Computed values

fcc elemental lithium, neutral C at an interstitial site, 36-atom supercell
functional: r2SCAN
near-Fermi-level density of states (DOS, window half-width ≈ 0.4 eV): 0.427 states/eV per atom

VTiSi4 (space group P21/m, #11)
functional: LDA
near-Fermi-level density of states (DOS, window half-width ≈ 0.4 eV): 0.499 states/eV per atom